DFT results

Task: estimate the rev-vdW-DF2 result for the band of the symmetric Si-C stretch of CH3 bonded to Si (one mode per cell) at the reacting site after the step SiMe3(NMe2) → SiMe3* + NMe2* on bare hexagonal La2O3(0001) (1.2 nm² cell) (remark: such values missed their lab check in r2SCAN+rVV10; the product may have lower forms).
Answer: ν̃_harm 595 cm^-1

Task: estimate the r2SCAN result for a Ga atom (bonded to 4 O; 3.93 Å from the defect) at interstitial H (charge -1; as a hydroxyl; nearest metals Ga at 2.3 Å, Zn at 2.6 Å, In at 2.7 Å, Ga at 2.7 Å and Ga at 3.0 Å) in amorphous 3:2:1 indium-gallium-zinc oxide (remark: such values missed their lab check; a learned potential made the glass; it may ionize in a larger cell; metals trap two of the electrons, and in HSE06 such forms are almost never as stable as charge +1).
Answer: nuclear quadrupole coupling constant C_Q of ⁷¹Ga -16.9 MHz and quadrupolar asymmetry parameter η_Q 0.14